Simulation summary

cubic PdZn2 (Fm-3m, cubic), on the lattice of PdAl2
functional: r²SCAN
lowest optical phonon at the zone centre (negative if imaginary): 146.7 cm⁻¹

trigonal Mg2Sc2S2Se3 (P-3m1, trigonal)
functional: LDA
calculated band gap: 1.33 eV

tetragonal HfPd2Au (I4/mmm, tetragonal)
functional: GGA-PBEsol
density of states within about 0.2 eV of the Fermi level: 0.301 states/eV per atom
mean Fermi velocity: 6.352 10⁵ m/s
shear modulus (Hill average): 80.70 GPa
Young's modulus (Hill average): 212.9 GPa
elastic constant C11: 263.8 GPa
elastic constant C12: 171.3 GPa

KAg2PSe4 (I-42m), on the lattice of KAg2PS4
functional: HSE
calculated band gap: 1.84 eV

cubic TiNb2Mo (F-43m, cubic)
functional: r²SCAN
volume: 16.9 Å³/atom

tetragonal RbNaTe (P4/nmm, tetragonal)
functional: PET-OMat-S (machine-learned potential)
shear modulus (Hill average): 8.35 GPa
Young's modulus (Hill average): 21.19 GPa
elastic constant C11: 28.87 GPa
elastic constant C12: 5.92 GPa
elastic constant C13: 10.99 GPa
elastic constant C33: 23.82 GPa

LiBSiS4 (I-4)
functional: GGA-PBEsol
remark: without LO-TO splitting
highest zone-center phonon: 662 cm-1

tetragonal LiPbBi (P4/nmm, tetragonal)
functional: mBEEF
calculated band gap: 0.00 eV